Computed values

| Crystal | Space group | Theory | Result |
|---|---|---|---|
| Cu3Ir4O12 | Im-3 | r²SCAN | density 9.55 g/cm³; energy above competing phases 72 meV/atom; cohesive energy 4.70 eV/atom; states at Fermi level 0.69 per eV per atom |
| YCuTe2 | P2/m | r²SCAN | density 6.04 g/cm³; energy above competing phases 25 meV/atom; cohesive energy 4.20 eV/atom |